Simulation summary

Task: estimate the CCSD(T)//PBE0-D3(BJ) result for the gas-phase reaction Hf(nPr)(OMe)3 → Hf(OMe)3 + nPr (remark: not checked against measurements).
Answer: bond dissociation enthalpy at 298 K 300.9 kJ/mol